First-principles data

We ran transition-state theory on optB88-vdW//r²SCAN+rVV10 on MoCl5 adsorbed on monoclinic HfO<sub>2</sub>(-111) chlorinated to 2.3 Cl/nm² at terminal sites and 6.9 Cl/nm² at bridging sites (surface cell area 1.31 nm², p = 10 Pa) (remark: not checked against measurements; includes the strain of a crowded layer) and found that its log10 of the equilibrium fractional coverage by the intact molecule at 250 °C, ignoring reactions is -7.6.
When EtCOOH adsorbed on hydroxylated monoclinic ZrO2(-111), with 4.5 bridging OH per nm² (intact molecule, surface coverage 0.75 nm^-2) is calculated with RPBE-D3//r²SCAN+rVV10 (remark: not checked against measurements; at best metastable, as a reacted form is lower in r2SCAN+rVV10; a bond of the surface opens), the E<sub>slab</sub>+ads − E<sub>slab</sub> − E<sub>ads</sub>,free is -1.24 eV.
We ran harmonic transition-state theory on r²SCAN+rVV10//rev-vdW-DF2 on the reaction Ru(PhEt)* → Ru(cyclo[C(CH2CH2)CHCHCHCHCH])* + H* on Ru(10-15) (PhEt: ethylbenzene) (remark: the same calculation in rev-vdW-DF2 missed its lab check on barriers) and found that its log10(k<sub>f</sub>/s⁻¹) at 200 °C is 8.8, its log10(k<sub>f</sub>/s⁻¹) at 300 °C is 9.4, its log10(k<sub>f</sub>/s⁻¹) at 400 °C is 9.9 and its log10 of the reverse rate coefficient in s⁻¹ per surface site at 300 °C, for unit coverages of the reacting species is 5.7.
We ran r²SCAN on a B substitutional (BC) in carbon (C) [Fd-3m, no. 227] (charge state -1) and found that its diagonal element of the isotropic on-site force-constant matrix of B is 42.0 eV/Å².
When the asymmetric 12.7° tilt grain boundary about [110], (-6 6 7)/(-7 7 5) in bcc Mo is calculated with LAK + Landauer transport (remark: the same calculation in r2SCAN missed its lab check), the areal resistance is 0.538 fΩ m², the mean electron reflection probability for incidence from the (-6 6 7) grain is 38.1 %, the mean electron reflection probability for incidence from the (-7 7 5) grain is 38.7 % and the Landauer conductance per unit cross-sectional area is 0.7138 ×10¹⁵ S/m².
When a bilayer of α-In2Se3-type Ga2Se3 (fourfold side down) on α-In2Se3-type Ga2Se3 (fourfold side up) in AcBbA CbBaC stacking (sites lettered from the bottom, anions in capitals) is calculated with r²SCAN+rVV10 (remark: not checked against measurements), the valence band edge relative to the vacuum level above the top surface (at 0.32 of the distance from Γ to M) is -6.366 eV, the fraction of the VBM state localized on layer 1 from the bottom is 50 %, the fraction of the VBM state localized on layer 2 from the bottom is 50 %, the E<sub>CBM</sub> at Γ w.r.t. the vacuum above the top surface is -5.117 eV, the layer-projected weight of the conduction band minimum (CBM) on layer 1 from the bottom is 50 % and the layer-projected weight of the conduction band minimum (CBM) on layer 2 from the bottom is 50 %.
We ran LAK on r²SCAN geometries on an In atom (neighbours O at 2.05, 2.11, 2.15 and 2.17 Å; nearest metal Ga at 3.38 Å; 2.2 Å from the defect) at an O vacancy (charge +1; the missing O was bonded to 2 In and 1 Ga; nearest metals Ga at 1.8 Å, In at 2.2 Å, In at 2.2 Å, Ga at 3.3 Å and Ga at 3.5 Å) in amorphous phase of In-Ga-Zn-O with 1:1:2 cation stoichiometry (remark: a learned potential made the glass; it may ionize in a larger cell; this form is never the stable one in HSE06) and found that its N<sub>s</sub>↑ − N<sub>s</sub>↓ in the atom's PAW sphere is 0.012 electrons, its p spin population ρ<sub>p</sub> inside the atom's PAW sphere is -0.001 electrons and its n<sub>d</sub>↑ − n<sub>d</sub>↓ in the atom's PAW sphere is 0.001 electrons.
When gaseous GeEtCl⁻ (doublet, anion of: chloro(ethyl)germanium) is calculated with ωB97X-D3(BJ), the net Hirshfeld charge on the Ge atom is -0.26 e, the net Hirshfeld charge on the Et ligand is -0.34 e, the net Hirshfeld charge on the Cl atom is -0.40 e, the Hirshfeld spin density on Ge is 0.83, the Hirshfeld ρ<sub>spin</sub>(C₂H₅) is 0.11 and the Hirshfeld spin density on Cl is 0.06.
We ran PBEsol (partly with r²SCAN force constants) + T-matrix and Boltzmann transport on substitutional Si on the O site (SiO) in α-alumina (charge state +4, off-site Si (interstitial–vacancy-like), free-carrier scattering neglected, defect concentration 1×10²⁰ cm⁻³, directionally averaged) (remark: the same calculation in r2SCAN missed its lab check on dopants that give free carriers; the defect's scattering is probably a little low) and found that its lattice thermal conductivity at 300 K with defect scattering from force-constant changes only is 23.7 W/m·K.
When CoAl [Pm-3m] (in tension along [111], other stresses relaxed) is calculated with GGA-PBEsol, the true stress at 1% tensile strain is 3.45 GPa, the true stress at 2.5% tensile strain is 8.05 GPa, the true stress at 5% tensile strain is 14.3 GPa, the true stress at 7.5% tensile strain is 19.2 GPa, the true stress at 10% tensile strain is 22.9 GPa and the true stress at 12.5% tensile strain is 25.5 GPa.
We ran r²SCAN on HSE06 geometries on Ge on Si's site next to interstitial Si in diamond cubic Si [Fd-3m] (charge -1, spin 1/2, about Cs symmetry, nucleus: Si with 4 Si at 2.36 to 2.37 Å, 2.94 Å from the atom with the most spin, mean of 2 alike) (remark: probably depends on the cell's size; sensitive to the k-mesh) and found that its ∫(ρ↑ − ρ↓) dV over the atom's Voronoi cell is 0.030 electrons.
We ran RPBE on AlAu [P2<sub>1</sub>/m, no. 11] (remark: not checked against measurements) and found that its squared Drude plasma energy, xx, along a is 25.5 eV², its squared Drude plasma energy, yy, along b is 35.0 eV² and its squared Drude plasma energy, zz is 60.7 eV².
We ran r²SCAN on O_N at the (111) CTB with a cation twin plane in titanium nitride (TiN) [Fm-3m, no. 225] and found that its Bader charge on O at the site closest to the fault plane is -1.44 e, its d<sub>NN</sub>(O), site closest to fault plane is 2.172 Å, its net atomic charge of O from Bader analysis, far from the fault is -1.46 e, its d<sub>NN</sub>(O) far from the fault is 2.207 Å and its relaxation volume Ω<sub>rel</sub> in the bulk-like region distant from the fault is 0.8 Å3.
We ran ωB97M-V//ωB97X-D3(BJ) on gaseous Ge(OAc)2 (name: bis(acetato)germanium) (remark: not checked against measurements) and found that its ionisation energy (vertical) is 9.43 eV, its AIE is 8.69 eV, its adiabatic electron affinity (rearranged anion) is 0.62 eV and its VDE of the rearranged anion is 1.84 eV.
We ran r²SCAN-D4//ωB97X-D3(BJ) on gaseous SiH2(NH2)2 (name: diaminosilane) (remark: not checked against measurements) and found that its ionisation energy (vertical) is 9.09 eV and its AIE is 8.64 eV.
When hexafluoroacetylacetone (enol) adsorbed on amorphous InGaZnO4 with 6.9 OH per nm² (coverage 0.86 per nm², reacted: split into C5HO2F6 (on Ga) and H (on O), 1 O-H bond opened) is calculated with ωB97M-V//r²SCAN+rVV10 (remark: not checked against measurements; one small patch, and a learned potential made the glass; the surface is metastable, as it has a lower form; other products may be lower), the reactive adsorption energy from the gas (negative if exothermic) is -2.00 eV.